With r2SCAN+rVV10, we obtain for tetragonal CuGaS2(110)/cubic CdTe(110) a work of separation of 0.30 J m-2, a minimum distance across the interface d_min of 2.59 Å and an interfacial dipole of 0.36 eV. With r2SCAN+rVV10 with HSE06 band edges, we obtain for cubic CdTe(110)/tetragonal CdZnTe2(100) [zincblende (110)], lattice match 3 (remark: this method missed its lab check) a valence band offset of CdTe with respect to CdZnTe2 of -0.14 eV and a conduction band offset of CdTe with respect to CdZnTe2 of -0.38 eV. With r2SCAN+rVV10, we obtain for cubic TaN(100)/L12-ordered CuAu3(100) a work of separation of 2.41 J m-2, a minimum distance across the interface d_min of 2.09 Å and a Φ(TaN) − Φ(CuAu3) of -1.83 eV. Calculations on largely disordered Ba3Zr in contact with a-Al2O3 with r2SCAN (remark: a learned potential made the glass; this method failed its lab check) yield an effective metal work function of 2.691 eV.